{"compound": "Si(001)–SiO₂ interface", "system": "Si atom (bonded to 1 H at 1.46 Å and 3 O at 1.62 to 1.64 Å; 3.1 Å into the amorphous SiO2 from the interface) in a stack", "method": "HSE06 ΔSCF", "remark": "atoms' shifts narrowly missed their lab check; one small model of the interface; the frozen core made Si's shifts 12% too large in test molecules; includes this model's interface dipole", "Si 2p core-electron binding energy shift (ΔCEBE), with the average inside the silicon set to zero [eV]": 3.31}